Calculations on sulfur diffusing interstitially in orthorhombic TiSi2 in Fddd, orthorhombic (fastest-direction component, along [001] indexed with a as the short axis and c as the long axis, host Si pushed off its site and replaced by S in the equilibrium geometry) with RPBE + harmonic transition-state theory on rescaled r²SCAN geometries and vibrations (remark: not checked against measurements; the lowest interstitial has a host atom off its site, which may take a high barrier to reach; most of the impurity would be trapped at vacancies, so a measured diffusivity would be lower) yield a log₁₀[D(800 °C)/(m² s⁻¹)] of -11.9 and a base-10 logarithm of the Arrhenius prefactor for diffusion in m²/s at 400 °C of -6.9.